Simulation summary

PBEsol ΔSCF on r2SCAN+rVV10 geometries gives a surface Ru atom (bonded to 9 Ru, and to N and Hf of the adsorbate; 0.2 Å above the adsorbate-free surface's top heavy atom) beside intact adsorbed Hf(NMe2)4 on uncovered (0001) face of ruthenium (coverage 0.99 per nm²) (remark: its lab check passed, but had no case like this) a Ru 3d5/2 binding energy (referenced to the Fermi level, calibrated to one measured line) of 279.79 eV and a ruthenium 3d5/2 core-electron binding energy shift (ΔCEBE) from the same level in the substrate of -0.21 eV.